Calculated properties

According to r2SCAN+rVV10, BaSr2CaS4 in P2/m, No. 10 has an electron effective mass along b of 0.44 m₀, a [101]-direction electron mass of 0.44 m₀ and a [10−1]-direction electron mass of 0.47 m₀.

According to r²SCAN, Y2Mo4Ga3C3 in C2/c has an electronic DOS at the Fermi energy of 0.42 per eV per atom.

At the HSE level, UOAt in P4/nmm shows a computed lowest direct bandgap of 1.65 eV.

According to r²SCAN, In3AlO6 in R-3, No. 148 has an elastic tensor component C11 of 309 GPa, an elastic tensor component C12 of 123 GPa, an elastic tensor component C13 of 130 GPa, an elastic tensor component C33 of 255 GPa, an elastic tensor component C44 of 75.7 GPa and an elastic tensor component C14 of -10.3 GPa.